{"compound": "Cd3Zn3S4Se2", "space_group": "C2", "system": "(100) surface, 12.1 Å film", "method": "DFT (PBEsol)", "theoretical lowest direct bandgap [eV]": 1.692}
{"compound": "orthorhombic LaYO3", "space_group": "Pnma", "method": "DD-RSH-CAM", "theoretical largest energy gap near the Fermi level [eV]": 8.022, "theoretical HOMO-LUMO gap [eV]": 8.022}
{"compound": "In7GaTe3Se5", "space_group": "P3m1", "system": "neutral Se vacancy (site 2 of 5), 48-atom cell, from the pure elements", "method": "HSE06+D3(BJ)", "remark": "doubtful: it includes the strain energy of another functional's geometry", "E_form [eV]": 3.11}
{"compound": "thallium(I) astatide", "space_group": "Fm-3m", "system": "neutral thallium monovacancy, 32 atoms per supercell", "method": "r²SCAN+rVV10", "theoretical largest energy gap near the Fermi level [eV]": 1.764, "theoretical HOMO-LUMO gap [eV]": 0.000}